{"formula": "PbGe4", "sg": "R3m", "xc": "r2SCAN", "ρ [g/cc]": 6.271, "average nearest-neighbour interatomic distance [Å]": 2.531, "unit-cell parameter a [Å]": 4.190, "c-axis lattice parameter [Å]": 52.02, "average distance from the Pb site to its 4 nearest neighbors [Å]": 2.675}
{"formula": "Sr3MgGe2", "sg": "Pn-3m", "xc": "r2SCAN", "ρ [g/cc]": 3.512, "average nearest-neighbour interatomic distance [Å]": 3.214, "unit-cell parameter a [Å]": 7.423, "average bond length from Mg to its 4 closest atoms [Å]": 3.214, "average bond length from Sr to its 4 closest atoms [Å]": 3.214}
{"formula": "LiLaAg2", "sg": "R-3m", "xc": "r2SCAN", "ρ [g/cc]": 6.438, "average nearest-neighbour interatomic distance [Å]": 2.854, "unit-cell parameter a [Å]": 4.648, "c-axis lattice parameter [Å]": 14.96, "average distance from the Li site to its 6 nearest neighbors [Å]": 2.760}
{"formula": "Ca2AuO2I", "sg": "R-3m", "xc": "r2SCAN", "ρ [g/cc]": 5.591, "average nearest-neighbour interatomic distance [Å]": 2.326, "unit-cell parameter a [Å]": 3.884, "c-axis lattice parameter [Å]": 29.74, "average distance from the I site to its 18 nearest neighbors [Å]": 3.631}
{"formula": "Sn6SSe3Te2", "sg": "Pmm2", "xc": "r2SCAN", "ρ [g/cc]": 5.900, "average nearest-neighbour interatomic distance [Å]": 2.888, "unit-cell parameter a [Å]": 4.274, "unit-cell edge length b [Å]": 6.165, "c-axis lattice parameter [Å]": 13.21, "average distance from the Sn site to its 6 nearest neighbors [Å]": 3.082}
{"formula": "LuSc3Hf2C4", "sg": "C2", "xc": "r2SCAN", "ρ [g/cc]": 7.566, "average nearest-neighbour interatomic distance [Å]": 2.299, "unit-cell parameter a [Å]": 5.760, "unit-cell edge length b [Å]": 10.07, "c-axis lattice parameter [Å]": 5.760, "cell angle beta (conventional cell) [°]": 110.1}
{"formula": "MgZn2Al3", "sg": "Cmmm", "xc": "PBEsol", "ρ [g/cc]": 3.992, "average nearest-neighbour interatomic distance [Å]": 2.802, "unit-cell parameter a [Å]": 4.017, "unit-cell edge length b [Å]": 11.97, "c-axis lattice parameter [Å]": 4.084, "average distance from the Al site to its 12 nearest neighbors [Å]": 2.850}
{"formula": "TaCo2Al", "sg": "Fm-3m", "case": "uniaxially strained by -1.5% along [110]", "xc": "r2SCAN", "ρ [g/cc]": 10.50, "average nearest-neighbour interatomic distance [Å]": 2.543, "shortest Co–neighbor distance in the first coordination shell [Å]": 2.542, "d_max from Co to its first coordination shell [Å]": 2.574, "average strain perpendicular to the loading direction [%]": 0.401}
{"formula": "BaAuCd3", "sg": "I4mm", "xc": "r2SCAN", "ρ [g/cc]": 8.238, "average nearest-neighbour interatomic distance [Å]": 2.979, "unit-cell parameter a [Å]": 4.665, "c-axis lattice parameter [Å]": 12.44, "d_avg (Cd site to first-shell neighbours) [Å]": 2.891}
{"formula": "Ta2Nb2Mo3Pt", "sg": "Pmmm", "xc": "r2SCAN", "ρ [g/cc]": 12.85, "average nearest-neighbour interatomic distance [Å]": 2.749, "unit-cell parameter a [Å]": 3.257, "unit-cell edge length b [Å]": 4.529, "c-axis lattice parameter [Å]": 9.030, "average bond length from Nb to its 8 closest atoms [Å]": 2.788}
{"formula": "MgZn3Se4", "sg": "P-4m2", "xc": "r2SCAN", "ρ [g/cc]": 4.720, "average nearest-neighbour interatomic distance [Å]": 2.473, "unit-cell parameter a [Å]": 4.049, "c-axis lattice parameter [Å]": 11.51, "average distance from the Se site to its 4 nearest neighbors [Å]": 2.484}
{"formula": "ScSb3Se4TeS", "sg": "Pm", "xc": "r2SCAN+D3(BJ)", "ρ [g/cc]": 5.450, "average nearest-neighbour interatomic distance [Å]": 2.725, "unit-cell parameter a [Å]": 7.002, "unit-cell edge length b [Å]": 3.968, "c-axis lattice parameter [Å]": 9.997, "cell angle beta (conventional cell) [°]": 103.6}
{"formula": "Rb3AuBr2", "sg": "Immm", "xc": "HSE06", "ρ [g/cc]": 3.902, "average nearest-neighbour interatomic distance [Å]": 3.488, "unit-cell parameter a [Å]": 4.963, "unit-cell edge length b [Å]": 7.030, "c-axis lattice parameter [Å]": 14.96, "average distance from the Br site to its 6 nearest neighbors [Å]": 3.501}
{"formula": "SnPbTe2", "sg": "P4/mmm", "xc": "PBEsol", "ρ [g/cc]": 7.485, "average nearest-neighbour interatomic distance [Å]": 3.181, "average bond length from Pb to its 6 closest atoms [Å]": 3.182, "average bond length from Sn to its 6 closest atoms [Å]": 3.182}
{"formula": "MgYAuGa", "sg": "F-43m", "case": "uniaxially strained by +1% along [110]", "xc": "r2SCAN", "ρ [g/cc]": 7.722, "average nearest-neighbour interatomic distance [Å]": 2.967, "shortest Y–neighbor distance in the first coordination shell [Å]": 2.976, "d_max from Y to its first coordination shell [Å]": 2.989, "average strain perpendicular to the loading direction [%]": -0.303}
{"formula": "WMo", "sg": "Fd-3m", "xc": "r2SCAN", "ρ [g/cc]": 14.73, "average nearest-neighbour interatomic distance [Å]": 2.736, "unit-cell parameter a [Å]": 6.319, "minimum pair distance r_min around W sites [Å]": 2.736}
{"formula": "Sr4SeTe3", "sg": "Cmmm", "xc": "r2SCAN", "ρ [g/cc]": 4.678, "average nearest-neighbour interatomic distance [Å]": 3.269, "unit-cell parameter a [Å]": 9.348, "unit-cell edge length b [Å]": 13.21, "c-axis lattice parameter [Å]": 4.669, "average distance from the Sr site to its 6 nearest neighbors [Å]": 3.304}
{"formula": "Al2LaInSi", "sg": "I4mm", "xc": "r2SCAN", "ρ [g/cc]": 5.120, "average nearest-neighbour interatomic distance [Å]": 2.755, "unit-cell parameter a [Å]": 4.369, "c-axis lattice parameter [Å]": 11.41, "average distance from the Al site to its 8 nearest neighbors [Å]": 2.870}
{"formula": "PdSb2 (palladium diantimonide)", "sg": "Fm-3m", "lab value": "PdSb2 (pyrite, Pa-3): density = 8.625 g/cm³ (298 K)", "xc": "r2SCAN", "ρ [g/cc]": 8.114, "average nearest-neighbour interatomic distance [Å]": 2.854, "unit-cell parameter a [Å]": 6.592, "average distance from the Pd site to its 8 nearest neighbors [Å]": 2.854}
{"formula": "CGe12Si3", "sg": "P3m1", "xc": "r2SCAN", "ρ [g/cc]": 4.801, "average nearest-neighbour interatomic distance [Å]": 2.342, "unit-cell parameter a [Å]": 3.891, "c-axis lattice parameter [Å]": 25.53, "average distance from the C site to its 4 nearest neighbors [Å]": 2.234}
{"formula": "Rb3Ag3Sb2", "sg": "R-3m", "xc": "r2SCAN", "ρ [g/cc]": 5.024, "average nearest-neighbour interatomic distance [Å]": 3.134, "unit-cell parameter a [Å]": 6.402, "c-axis lattice parameter [Å]": 23.00, "d_avg (Rb site to first-shell neighbours) [Å]": 3.971}
{"formula": "AuIn4AlTe8", "sg": "P-42m", "xc": "r2SCAN", "ρ [g/cc]": 5.769, "average nearest-neighbour interatomic distance [Å]": 2.724, "unit-cell parameter a [Å]": 6.272, "c-axis lattice parameter [Å]": 12.47, "average distance from the Au site to its 4 nearest neighbors [Å]": 2.750}
{"formula": "Ba2LuPO6", "sg": "Fm-3m", "case": "ε_biax = +0.8% in the (001) plane", "xc": "r2SCAN", "ρ [g/cc]": 7.515, "average nearest-neighbour interatomic distance [Å]": 2.018, "shortest Ba–neighbor distance in the first coordination shell [Å]": 2.828, "d_max from Ba to its first coordination shell [Å]": 2.847, "lattice strain perpendicular to the (001) planes [%]": -0.596}
{"formula": "Hf2O", "sg": "Pnnm", "xc": "r2SCAN", "ρ [g/cc]": 13.55, "average nearest-neighbour interatomic distance [Å]": 2.261, "unit-cell parameter a [Å]": 5.073, "unit-cell edge length b [Å]": 5.704, "c-axis lattice parameter [Å]": 3.159, "average distance from the Hf site to its 3 nearest neighbors [Å]": 2.268}